Y3Au3Ag3Al2Ga (space group Imm2), +3.6% uniaxial strain along [001]
functional: MS-PBEl
theoretical band gap: 0.00 eV

PbCl<sub>4</sub> (space group C2/c), P = 4.5 GPa
functional: evGW@r2SCAN
theoretical band gap: 3.52 eV

InGa<sub>2</sub>P<sub>2</sub>Sb (space group Imm2), -0.75% axial strain in the [010] direction
functional: DFT (r2SCAN)
theoretical band gap: 0.51 eV

AgInSn (space group R-3m)
functional: hybrid DFT (HSE06)
theoretical band gap: 0.00 eV

WSi (space group P4/nmm)
functional: WC
theoretical band gap: 0.00 eV

Y<sub>4</sub>Te<sub>3</sub>S<sub>4</sub> (space group C2/m), +3.6% [100]/[010] shear strain
functional: hybrid DFT (HSE06)
theoretical band gap: 2.16 eV

Ti2GeSi3 (space group P4/mmm), on the lattice of W2GeSi3
functional: optB88-vdW
theoretical band gap: 0.00 eV

GeF3 (space group Fm-3m)
functional: DFT-PBEsol
theoretical band gap: 3.51 eV

BaGa<sub>2</sub>Se<sub>2</sub>Te<sub>2</sub> (space group Cccm)
functional: DFT (r2SCAN)
theoretical band gap: 1.40 eV

MgCd<sub>2</sub>Te<sub>3</sub> (space group Cmc2<sub>1</sub>)
functional: DSH
theoretical band gap: 2.58 eV

BaWO<sub>3</sub> (space group Pm-3m)
functional: hybrid DFT (HSE06)
theoretical band gap: 0.00 eV

CaZn<sub>2</sub>Ag<sub>2</sub> (space group I4/mmm)
functional: WC
theoretical band gap: 0.00 eV

Zn<sub>2</sub>SiGeSb<sub>4</sub> (space group I-4)
functional: DFT (r2SCAN)
theoretical band gap: 0.38 eV

Sc<sub>2</sub>PdAg (space group Fm-3m)
functional: PBEsol+DMFT
theoretical band gap: 0.00 eV

TaVPd<sub>2</sub>Al<sub>2</sub> (space group P-4m2)
functional: SCAN
remark: doubtful: the gap is so narrow that the bands may be crossed or inverted
theoretical band gap: 0.07 eV

rhombohedral CsGeCl3 (space group R3m)
functional: hybrid DFT (HSE06)
theoretical band gap: 3.08 eV

SrNi3 (space group R-3m)
functional: DFT (LDA)
theoretical band gap: 0.00 eV

InGa<sub>4</sub>Sb<sub>5</sub> (space group R3m)
functional: PBE0
theoretical band gap: 0.99 eV

Sc10CuAu (space group I4/mmm)
functional: hybrid DFT (HSE06)
theoretical band gap: 0.00 eV

FrAu3S2 (space group C2/m)
functional: BEEF-vdW
theoretical band gap: 2.68 eV

FeB2 (space group P63/mmc)
functional: DFT (r2SCAN)
theoretical band gap: 0.00 eV

Ta<sub>3</sub>MoRu<sub>4</sub>Au<sub>4</sub> (space group Imm2)
functional: hybrid DFT (HSE06)
theoretical band gap: 0.00 eV

Y<sub>4</sub>In<sub>3</sub>GaSe<sub>2</sub> (space group Pm)
functional: hybrid DFT (HSE06)
theoretical band gap: 0.00 eV

chalcopyrite CuTlTe<sub>2</sub>, -1.5% isotropic strain within the (001) plane
functional: r2SCAN+SOC
theoretical band gap: 0.00 eV
measured: unstrained CuTlTe2 (phase not stated): band gap 0.9 eV

ScNiGa<sub>5</sub> (space group P4/mmm)
functional: DFT-PBEsol
theoretical band gap: 0.00 eV

Y6InBiO2 (space group Fm-3m), +1% uniaxial strain along [110], other dimensions held
functional: hybrid DFT (HSE06)
theoretical band gap: 0.00 eV

RbNaS (space group P4/nmm), in the CsNaS lattice
functional: hybrid DFT (HSE06)
theoretical band gap: 3.02 eV

YInSe<sub>2</sub> (space group R-3m), in the ScInSe<sub>2</sub> lattice
functional: DFT (LDA)
theoretical band gap: 0.00 eV

Rb4HI3 (space group Cmmm)
functional: rSCAN
theoretical band gap: 3.64 eV

beta-PbO2 (space group P42/mnm), +1.5% biaxial strain in the (110) plane
functional: r2SCAN+SOC
theoretical band gap: 0.00 eV
measured: unstrained PbO2 (β, P42/mnm): optical gap 1.7 eV

LuSBr (space group Pmmn)
functional: hybrid DFT (HSE06)
theoretical band gap: 3.84 eV

NiSiP<sub>2</sub> (space group C2)
functional: vdW-DF2
theoretical band gap: 0.00 eV